First-principles data

Crystal; Symmetry; Case; Method; Remark; Work function φ [eV]
RuMgO4; P2/c; (001) slab, 12.6 Å film; AM05; -; 5.47
AgTiZr; -; slab cut parallel to the (101) plane, about 10 Å thick, with Zn for the outermost Ag; r²SCAN; -; 3.86
IrLaCa2; Pnma; (100) slab, 11.3 Å film; SCAN+rVV10; -; 3.01
AlCuBaSi2; I-4m2; (100) slab, 6.5 Å film; HSE; -; 3.73
InAuSc; P-6m2; (11-20) slab, 4.7 Å film; HISS; -; 4.09
Ca2Au2Al; C2/c; (100) surface, 9.8 Å film; r²SCAN; doubtful; 2.79
Al2RhRu; Fm-3m; (110) slab, 10.5 Å film; HSEsol; -; 4.83
ZrPd2Zn2; -; (100) film, about 11 Å thick (on the ordered crystal's own axes); GGA-PBEsol; -; 4.58
RuIn3; -; (100) film, about 7 Å thick, with Pb for the outermost In; HSE; doubtful: this k-mesh is coarse for a metal; 4.11
VGa3; I4/mmm; (100) surface, 9.2 Å film; LDA; -; 4.60
NiPtCoFe; R3m; (11-20) slab, 3.9 Å film; r²SCAN; -; 4.68
CuAu3Mg2; Cmmm; (010) slab, 13.4 Å film; r²SCAN; -; 4.35
Li2AuSn2; I41/amd; (001) surface, 9.8 Å film; HSE; -; 3.98
In2CuCa; Cmcm; (010) slab, 10.6 Å film; BLYP; -; 2.59
Ti6CN2O3; C2/m; (100) slab, 19.1 Å film; GGA-PBEsol; -; 2.39
Ir2Mo; I41/amd; (001) slab, 11.5 Å film; GGA-PBEsol; -; 5.10